Calculated properties

Cr2I5Br, two-dimensional crystal / PBEsol (remark: doubtful: the cell and its end members may not have kept one structure) / ΔE_mix vs. isostructural 2D CrI3 and 2D CrBr3 3.689 meV atom⁻¹
(11-20)-oriented CuAlTe2 surface (#166), 4.0 Å thin film / PBEsol / mean distance to the closest neighbouring atom 2.465 angstrom / z_max − z_min of the slab's atomic positions 3.306 angstrom / shortest interatomic contact 2.406 angstrom